Simulation summary

formula; case; theory; remark; result
a shorted capacitor of polar (Pca21) Hf0.5Zr0.5O2 (001) between Ta-ended TaN(111) electrodes; 10 cation planes thick, ordered alloy, rock-salt TaN strained to fit the film, abrupt single-domain model, polarization counted from cubic fluorite, at the interface that the polarization points toward; r2SCAN+rVV10; "not checked against measurements; an electrode reconstructed"; "height of the first electrode layer above the film's outermost cations 2.55 Å; buckling of the first electrode layer 0.39 Å; Bader charge per unit area of the electrode half nearer the interface 1.42 e/nm²; Bader atomic charge averaged over the film's outermost O atoms -1.32 e; height of the film's outermost O atom relative to its last cation plane 1.02 Å"
a shorted capacitor of wurtzite Al0.75Y0.25N (0001) between N-ended HfN(111) electrodes; 8 cation planes thick, ordered alloy with zigzag chains of the rarer cation, rock-salt HfN strained to fit the film, abrupt single-domain model, at the interface that the polarization points away from; r2SCAN+rVV10; "not checked against measurements; an electrode reconstructed; the film reconstructed here"; "height of the first electrode layer above the film's outermost cations 3.19 Å; buckling of the first electrode layer 0.15 Å; Bader charge per unit area of the electrode half nearer the interface 3.17 e/nm²; Bader atomic charge averaged over the film's outermost N atoms -2.15 e; height of the film's outermost N atom relative to its last cation plane 0.55 Å"
polar Pca2_1 Hf₀.₅Zr₀.₅O₂(001) slab between the (110) faces of two tungsten electrodes shorted together; 8 cation planes thick, ordered alloy, bcc W strained to fit the film, abrupt single-domain model, polarization counted from cubic fluorite, with Hf in place of all the outermost cations at its top interface, polarized away from the top interface, at the interface that the polarization points away from; r2SCAN+rVV10; not checked against measurements; "height of the first electrode layer above the film's outermost cations 2.79 Å; buckling of the first electrode layer 0.25 Å; Bader charge per unit area of the electrode half nearer the interface 3.23 e/nm²; Bader atomic charge averaged over the film's outermost O atoms -1.25 e; height of the film's outermost O atom relative to its last cation plane 1.49 Å"
IrO₂(100)(O-terminated)/ZrO₂(001)/IrO₂(100)(O-terminated) supercell in short circuit, with ZrO₂ in the monoclinic P21/c phase; 8 cation planes thick, clamped to the polar phase's lattice, twofold axis a along the polar phase's long axis, rutile IrO2 strained to fit the film, single domain, at the wider of its two interfaces; r2SCAN+rVV10; "not checked against measurements; an electrode reconstructed; the film reconstructed here"; "height of the first electrode layer above the film's outermost cations 1.79 Å; buckling of the first electrode layer 0.47 Å; Bader charge per unit area of the electrode half nearer the interface -1.23 e/nm²; Bader atomic charge averaged over the film's outermost O atoms -1.16 e; height of the film's outermost O atom relative to its last cation plane 1.17 Å"
tetragonal (P4mm) KNbO₃(001) sandwiched between short-circuited Ir(001) electrodes; 16 cation planes thick, ending in NbO2 below and KO above, fcc Ir strained to fit the film, abrupt single-domain model, polarized toward the top interface, reached by spontaneous reversal from the opposite polarity, at the interface that the polarization points away from; r2SCAN+rVV10; not checked against measurements; "height of the first electrode layer above the film's outermost cations 2.11 Å; buckling of the first electrode layer 0.01 Å; Bader charge per unit area of the electrode half nearer the interface 0.18 e/nm²; Bader atomic charge averaged over the film's outermost O atoms -1.14 e; height of the film's outermost O atom relative to its last cation plane 0.03 Å"
a shorted capacitor of wurtzite Al0.67Sc0.33N (0001) between Pt(111) electrodes; 8 cation planes thick, ordered alloy with zigzag chains of the rarer cation, fcc Pt strained to fit the film, abrupt single-domain model, with Sc in place of all the outermost cations at its top interface, polarized away from the top interface, at the interface that the polarization points toward; r2SCAN+rVV10; not checked against measurements; "height of the first electrode layer above the film's outermost cations 2.41 Å; buckling of the first electrode layer 0.12 Å; Bader charge per unit area of the electrode half nearer the interface -5.18 e/nm²; Bader atomic charge averaged over the film's outermost N atoms -2.17 e; height of the film's outermost N atom relative to its last cation plane -0.45 Å"
wurtzite AlN(0001) film sandwiched between two Pt(111) electrodes under short-circuit boundary conditions; 8 cation planes thick, fcc Pt strained to fit the film, abrupt single-domain model, with 1/3 H added for each outermost cation at its top interface, polarized away from the top interface, at the interface that the polarization points away from; r2SCAN+rVV10; "not checked against measurements; an electrode reconstructed"; "height of the first electrode layer above the film's outermost cations 2.97 Å; buckling of the first electrode layer 0.63 Å; Bader charge per unit area of the electrode half nearer the interface 0.52 e/nm²; Bader atomic charge averaged over the film's outermost H atoms 0.40 e; Bader atomic charge averaged over the film's outermost N atoms -2.01 e; height of the film's outermost H atom relative to its last cation plane 1.42 Å"
a shorted capacitor of wurtzite AlN (0001) between Ni(001) electrodes; 8 cation planes thick, fcc Ni strained to fit the film, abrupt single-domain model, at the interface that the polarization points away from; r2SCAN+rVV10; "not checked against measurements; the electrode is strained by up to 5.8%"; "height of the first electrode layer above the film's outermost cations 2.41 Å; buckling of the first electrode layer 0.43 Å; Bader charge per unit area of the electrode half nearer the interface 3.23 e/nm²; mean magnetic moment in the electrode's first plane 0.75 μB; Bader atomic charge averaged over the film's outermost N atoms -2.10 e; height of the film's outermost N atom relative to its last cation plane 0.69 Å"
a shorted capacitor of polar (Pca21) HfO2 (111) between Ru(0001) electrodes; 6 cation planes thick, hcp Ru strained to fit the film, abrupt single-domain model, polarization counted from cubic fluorite, with 1/2 O added and 1/2 H added for each outermost cation at its top interface, polarized toward the top interface, at the interface that the polarization points toward; r2SCAN+rVV10; not checked against measurements; "height of the first electrode layer above the film's outermost cations 3.07 Å; buckling of the first electrode layer 0.21 Å; Bader charge per unit area of the electrode half nearer the interface 4.40 e/nm²; Bader atomic charge averaged over the film's outermost H atoms -0.31 e; Bader atomic charge averaged over the film's outermost O atoms -1.20 e; height of the film's outermost H atom relative to its last cation plane 2.21 Å"
a shorted capacitor of tetragonal (P4mm) PbTiO3 (001) between Ag(001) electrodes; 16 cation planes thick, ending in TiO2 below and PbO above, fcc Ag strained to fit the film, abrupt single-domain model, polarized toward the top interface, reached by spontaneous reversal from the opposite polarity, at the interface that the polarization points toward; r2SCAN+rVV10; "not checked against measurements; the electrode is strained by up to 5.0%; the film reconstructed here"; "height of the first electrode layer above the film's outermost cations 2.69 Å; buckling of the first electrode layer 0.26 Å; Bader charge per unit area of the electrode half nearer the interface -1.05 e/nm²; Bader atomic charge averaged over the film's outermost O atoms -1.18 e; height of the film's outermost O atom relative to its last cation plane -0.36 Å"
shorted metal-ferroelectric-metal structure of Pca2_1 Hf₀.₅Zr₀.₅O₂(001) with N-terminated TiN(111) as top and bottom electrodes; 8 cation planes thick, ordered alloy, rock-salt TiN strained to fit the film, abrupt single-domain model, polarization counted from cubic fluorite, with 1 O added for each outermost cation at its top interface, polarized away from the top interface, at the interface that the polarization points toward; r2SCAN+rVV10; "not checked against measurements; an electrode reconstructed; the film reconstructed here"; "height of the first electrode layer above the film's outermost cations 2.21 Å; buckling of the first electrode layer 0.16 Å; Bader charge per unit area of the electrode half nearer the interface -2.87 e/nm²; Bader atomic charge averaged over the film's outermost O atoms -1.26 e; height of the film's outermost O atom relative to its last cation plane 0.61 Å"
Al(001)/BaTiO₃(001)/SrRuO₃(001) capacitor, listed top to bottom, with SrO-ended SrRuO₃ and tetragonal P4mm BaTiO₃, in short circuit; 17 cation planes thick, ending in TiO2, cubic perovskite SrRuO3 and fcc Al strained to fit the film, abrupt single-domain model, polarized away from the top interface, at the interface that the polarization points toward; r2SCAN+rVV10; "not checked against measurements; an electrode reconstructed"; "height of the first electrode layer above the film's outermost cations 1.87 Å; buckling of the first electrode layer 0.14 Å; Bader charge per unit area of the electrode half nearer the interface 0.27 e/nm²; Bader atomic charge averaged over the film's outermost O atoms -1.32 e; height of the film's outermost O atom relative to its last cation plane -0.11 Å"